Computed values

- NbSn2PtS8 (P2/m): rVV10 (remark: without LO-TO splitting) top optical phonon 318 cm⁻¹